Compound & Functional & Remark & Result \\
\hline
RbNdO2(10-14)/germanium(111) & r2SCAN+rVV10 & - & work of separation 0.960 J/m²; shortest distance across 1.83 Å; interface dipole -2.67 eV \\
Ti3O(10-11)/rubidium tetrafluoroaluminate (001) & r2SCAN+rVV10 & this method failed a lab check: work of separation & work of separation 0.265 J/m² \\
cerium(001)/tantalum hemicarbide (01−12) & r2SCAN+rVV10 & - & work of separation 3.38 J/m²; work of adhesion (at most twice the metal's surface energy) 2.92 J/m²; contact angle 0 degrees; spacing 1.90 Å \\
antimony(0001)/N-terminated ditantalum nitride (−12−11) & r2SCAN+rVV10 & - & work of separation 1.18 J/m²; contact angle 0 degrees; spacing 1.69 Å \\
InGaSb2(112) [zincblende (110)]/zirconium silicate (110) & r2SCAN+rVV10 & - & work of separation 0.426 J/m²; shortest distance across 2.06 Å; interface dipole 0.0223 eV \\
Fm-3m Al(100) on Pnma PbBi2S4(001) & r2SCAN+rVV10 & this method failed a lab check: work of separation & work of separation 0.884 J/m² \\
niobium(110)/niobium disilicide (10-10) & r2SCAN+rVV10 & - & work of separation 4.66 J/m²; shortest distance across 2.51 Å; contact potential 0.182 eV \\
indium(101)/diiridium phosphide (100), lattice match 3 & r2SCAN+rVV10 & - & work of separation 3.62 J/m²; shortest distance across 2.68 Å; contact potential -1.08 eV \\
Zr2N2S(0001)/tellurium(10-10) & r2SCAN+rVV10 & - & work of separation 0.362 J/m²; shortest distance across 3.00 Å; interface dipole 0.327 eV \\
osmium(0001)/TaN-terminated tungsten carbide-structured tantalum nitride (10−11) & r2SCAN+rVV10 & - & work of separation 3.98 J/m²; work of adhesion (at most twice the metal's surface energy) 3.98 J/m²; contact angle 84.7 degrees; spacing 2.13 Å \\
F-43m BN(110) on Pnnm PtO2(010) & r2SCAN+rVV10 & - & work of separation 1.88 J/m²; shortest distance across 1.38 Å; interface dipole -0.907 eV \\
P4/nmm CuMnAs(100) on P63/mmc Zr2InN(0001) & r2SCAN+rVV10 & - & work of separation 3.34 J/m²; shortest distance across 2.64 Å; contact potential -0.490 eV \\
I4/mmm ZrAl3(001) on Im-3m Nb(110) & r2SCAN+rVV10 & - & work of separation 4.29 J/m²; shortest distance across 2.74 Å; contact potential -0.490 eV \\
molybdenum diselenide (0001)/barium magnesium tungstate (111) & r2SCAN+rVV10 & - & work of separation 0.459 J/m²; shortest distance across 3.03 Å; interface dipole 0.320 eV \\
iron platinum (001)/yttrium oxyfluoride (0001) & r2SCAN+rVV10 & this method failed a lab check: work of separation & work of separation 0.637 J/m² \\
magnesium oxide (100)/PtGeSe(010) & r2SCAN+rVV10 & - & work of separation 0.431 J/m²; shortest distance across 2.91 Å; interface dipole -0.300 eV \\
potassium antimonide (10-10)/hexagonal molybdenum ditelluride (0001), lattice match 2 & r2SCAN+rVV10 & - & work of separation 0.286 J/m²; shortest distance across 3.36 Å; interface dipole -1.87 eV \\
Pna21 LiB3O5(100) on Pm-3m BaSnO3(110) & r2SCAN+rVV10 & - & work of separation 1.57 J/m²; shortest distance across 1.38 Å; interface dipole 1.28 eV \\
PtCoO2(0001)/rubidium auride oxide (110) & r2SCAN+rVV10 & this method failed a lab check: work of separation & work of separation 1.45 J/m² \\
VRh3(110)/cubic lanthanum aluminate (110) & r2SCAN+rVV10 & this method failed a lab check: work of separation & work of separation 2.47 J/m² \\
lanthanum tristannide (110)/Hf3Ge2(100) & r2SCAN+rVV10 & - & work of separation 2.48 J/m²; shortest distance across 2.64 Å; contact potential 0.801 eV \\
aluminum(110)/potassium cuprate(III) (110) & r2SCAN+rVV10 & this method failed a lab check: work of separation & work of separation 0.913 J/m² \\
gadolinium aluminate (110)/beryllium silicon nitride (010) & r2SCAN+rVV10 & - & work of separation 2.40 J/m²; shortest distance across 1.68 Å; interface dipole -2.05 eV \\
silver(100)/cesium lead chloride (100) & r2SCAN+rVV10 & this method failed a lab check: work of separation & work of separation 0.575 J/m² \\
Pt3Sn(111)/β-gallia-structured gallium oxide (100) & r2SCAN+rVV10 & this method failed a lab check: a work of adhesion's change between two substrates & work of separation 0.750 J/m²; work of adhesion (at most twice the metal's surface energy) 0.749 J/m²; contact angle 124 degrees \\
MgCu2(110)/iron platinum (001) & r2SCAN+rVV10 & - & work of separation 3.51 J/m²; shortest distance across 2.37 Å; contact potential -0.430 eV \\
FeCo(110)/titanium carbide (100) & r2SCAN+rVV10 & - & work of separation 3.31 J/m²; shortest distance across 2.00 Å; contact potential 0.392 eV \\
Pm-3m Ba3SnO(111) on P63/mmc BN(0001) & r2SCAN+rVV10 & this method failed a lab check: work of separation & work of separation 0.595 J/m² \\
tantalum(110)/lithium tantalate (11-20) & r2SCAN+rVV10 & this method failed a lab check: work of separation & work of separation 2.72 J/m² \\
bismuth(0001)/aluminum fluoride (01−12) & r2SCAN+rVV10 & this method failed a lab check: a work of adhesion's change between two substrates & work of separation 0.230 J/m²; work of adhesion (at most twice the metal's surface energy) 0.231 J/m²; contact angle 105 degrees \\
magnesium silicide (110)/Rb2PtS2(011), lattice match 2 & r2SCAN+rVV10 & - & work of separation 0.395 J/m²; shortest distance across 2.63 Å; interface dipole 2.55 eV \\
manganese(II) oxide (100)/indium arsenide (100) & r2SCAN+rVV10 & - & work of separation 0.841 J/m²; shortest distance across 2.25 Å; interface dipole -0.719 eV \\